Simulation summary

| Compound | Case | Method | Remark | Bader atomic charge of the N atom taking part in the reaction, at the transition state [e] | Bader atomic charge of the Mo atom taking part in the reaction, at the transition state [e] | Bader atomic charge of the C atom taking part in the reaction, at the transition state [e] |
|---|---|---|---|---|---|---|
| a-Si3N4 with 4.3 NH2/nm² and 4.3 NH/nm² | reaction Mo(CO)6 → Mo(CO)5* + CO at a full inhibitor layer of trichloro(propyl)silane (bound by Si(nPr)Cl3 + H* → SiC3H7Cl2* + HCl; 2.6 per nm²), less one molecule per cell,, simulation cell cross-section 1.16 nm² | r2SCAN+rVV10 | one patch of a glass that a learned potential made; the slab has a lower form | -1.53 | 1.42 | 1.15 |